At the rev-vdW-DF2//r²SCAN+rVV10 level, the etch step (*O)Si(OH)3 + H2O(g) → *OH + Si(OH)4(g) (H2O breaking the last Si-O back bond; once the site has reacted with 2 H2O) on OH-terminated SiO2(101) (α-cristobalite, single silanols, 4.9 OH nm⁻²) (simulation box with 1.63 nm² in-plane area) (remark: not checked against measurements) shows an adsorption energy before reaction (negative if bound) of -0.77 eV, a reaction energy (from the separated reactants to the separated products) of 0.72 eV, a reaction energy (from the separated reactants to the separated products, at the best site found) of 0.61 eV, a reaction energy (from the separated reactants to the adsorbed products, before desorption) of -0.36 eV and a desorption energy of the gaseous product of 1.08 eV.

According to rev-vdW-DF2//r²SCAN+rVV10, the etch step (*Si)2(*SiH)SiF + H2O2(g) → (*Si)2SiF(OH) + *SiH(OH) (H2O2 breaking the Si-Si dimer bond) on Si(100)(2×1)-H, one H atop each dimer atom (periodic surface cell, 1.18 nm² in area) (remark: not checked against measurements) has an adsorption energy before reaction (negative if bound) of -0.28 eV and a reaction energy (from the separated reactants to the product, at the best site found) of -5.24 eV.